Calculated properties

Q: What does PBEsol give for ScNb2Ru3 (P-3m1, no. 164)?
A: The logarithmically averaged phonon energy ħω_log is 16.6 meV, the clean-limit London penetration depth is 62 nm, the coherence length ξ of the defect-free superconductor is 175 nm, the relative width of the superconducting gap distribution on the Fermi surface is 100 % and the λ × mean-squared phonon energy is 180 meV².

Task: estimate the PBEsol result for ScAu2Al (Fm-3m, no. 225).
Answer: logarithmically averaged phonon energy ħω_log 4.9 meV, clean-limit London penetration depth 48 nm, coherence length ξ of the defect-free superconductor 87 nm, relative width of the superconducting gap distribution on the Fermi surface 47 % and λ × mean-squared phonon energy 118 meV²

Q: What does PBEsol give for La3SnC (Pm-3m)?
A: The logarithmically averaged phonon energy ħω_log is 12.1 meV, the clean-limit London penetration depth is 94 nm, the coherence length ξ of the defect-free superconductor is 52 nm, the relative width of the superconducting gap distribution on the Fermi surface is 88 % and the λ × mean-squared phonon energy is 333 meV².

Q: What does PBEsol give for Ti2TaN (R-3m, no. 166)?
A: The logarithmically averaged phonon energy ħω_log is 16.3 meV, the clean-limit London penetration depth is 56 nm, the coherence length ξ of the defect-free superconductor is 321 nm, the relative width of the superconducting gap distribution on the Fermi surface is 56 % and the λ × mean-squared phonon energy is 406 meV².

Task: estimate the PBEsol result for NaAuBi (F-43m, no. 216).
Answer: logarithmically averaged phonon energy ħω_log 7.8 meV and λ × mean-squared phonon energy 33 meV²

Q: What does PBEsol give for SrAuBi (P63mc, no. 186)?
A: The logarithmically averaged phonon energy ħω_log is 7.2 meV and the λ × mean-squared phonon energy is 7 meV².

Task: estimate the PBEsol result for SrPt3As (P4mm, no. 99).
Answer: logarithmically averaged phonon energy ħω_log 9.0 meV, clean-limit London penetration depth 60 nm, coherence length ξ of the defect-free superconductor 47 nm, relative width of the superconducting gap distribution on the Fermi surface 68 % and λ × mean-squared phonon energy 139 meV²

Q: What does PBEsol give for Rb4RaSrAg2 (R3m, no. 160)?
A: The logarithmically averaged phonon energy ħω_log is 5.0 meV and the λ × mean-squared phonon energy is 7 meV².

Q: What does PBEsol give for MgPd3H (Pm-3m, no. 221)?
A: The logarithmically averaged phonon energy ħω_log is 20.5 meV, the clean-limit London penetration depth is 47 nm, the coherence length ξ of the defect-free superconductor is 127 nm, the relative width of the superconducting gap distribution on the Fermi surface is 131 % and the λ × mean-squared phonon energy is 805 meV².

Task: estimate the PBEsol result for HfTiMo (P3m1).
Answer: logarithmically averaged phonon energy ħω_log 12.1 meV, clean-limit London penetration depth 64 nm, coherence length ξ of the defect-free superconductor 57 nm, relative width of the superconducting gap distribution on the Fermi surface 47 %, λ × mean-squared phonon energy 188 meV² and depairing current density Jd of the defect-free crystal 44 MA/cm²

Q: What does PBEsol give for Heusler ScPd2Al (Fm-3m, no. 225)?
A: The logarithmically averaged phonon energy ħω_log is 9.2 meV, the clean-limit London penetration depth is 42 nm, the coherence length ξ of the defect-free superconductor is 767 nm, the relative width of the superconducting gap distribution on the Fermi surface is 114 % and the λ × mean-squared phonon energy is 100 meV².

Q: What does PBEsol give for petříčekite (CuSe2)?
A: The logarithmically averaged phonon energy ħω_log is 11.7 meV, the clean-limit London penetration depth is 50 nm, the coherence length ξ of the defect-free superconductor is 714 nm and the λ × mean-squared phonon energy is 101 meV².

Task: estimate the r²SCAN result for Zr5Pb3Se (P63/mcm, no. 193).
Answer: logarithmically averaged phonon energy ħω_log 13.6 meV and twice the first moment of the Eliashberg function α²F(ω) in r2SCAN 60 meV²

Q: What does PBEsol give for Ba2SnSb2 (Immm, no. 71)?
A: The logarithmically averaged phonon energy ħω_log is 8.2 meV, the clean-limit London penetration depth is 82 nm, the coherence length ξ of the defect-free superconductor is 147 nm, the relative width of the superconducting gap distribution on the Fermi surface is 35 % and the λ × mean-squared phonon energy is 64 meV².

Task: estimate the PBEsol result for La6PbBi (Fm-3m).
Answer: logarithmically averaged phonon energy ħω_log 7.9 meV, clean-limit London penetration depth 66 nm, coherence length ξ of the defect-free superconductor 49 nm, relative width of the superconducting gap distribution on the Fermi surface 16 % and λ × mean-squared phonon energy 74 meV²

Q: What does PBEsol give for YRhH3 (Pm-3m, no. 221)?
A: The logarithmically averaged phonon energy ħω_log is 22.5 meV, the clean-limit London penetration depth is 42 nm, the coherence length ξ of the defect-free superconductor is 296 nm, the relative width of the superconducting gap distribution on the Fermi surface is 20 % and the λ × mean-squared phonon energy is 1430 meV².